Computed values

PbAuSr in F-43m | r2SCAN meta-GGA | mass per unit volume: 8.89 g/cm3 | formation energy ΔE_cp relative to the most competing phases: 109 meV per atom | atomization energy per atom: 3.28 eV/atom | N(E_F): 0.92 per eV per atom
chalcopyrite ZnSiAs2 in I-42d | HSE06 hybrid DFT | theoretical minimum direct energy gap: 1.75 eV [expt.: smallest direct gap 2.13 eV (chalcopyrite, 298 K)]
Si: the Si(001) surface with 3 F added, structure 4eee7a | Our DFT code (PBEsol) | energy relative to the initial configuration: -0.16 eV
NV⁻ in diamond at (+1.25, +1.25, 0)% strain | VASP (PBE) | zero-field splitting D: 2770 MHz | ¹³C dipolar hyperfine coupling b at C1: 26.4 MHz
BAs:Be ([Be] = 10^18.72 cm⁻³, growth temperature 900 °C, anion share 0.33) | HSE (25% exact exchange, 33% in cubic BN) | acceptor ionisation energy: 0.0488 eV
InPt2Gd in P6_3/mmc | r2SCAN meta-GGA (remark: the magnetic order is undecided) | largest atomic magnetic moment: 7.07 μB | magnetisation μ_0M: 1.03 T | abs(P(E_F)): 12 % | FM stabilisation energy against the most favourable competing order: 2 meV per magnetic atom
GaPt5(0001) slab in P-62m | r2SCAN meta-GGA | surface formation energy: 1.4 J/m²
Ni2LaGe2(103) slab in I4/mmm, spin-paired calculation | r²SCAN+rVV10 | vacuum work function: 3.9 eV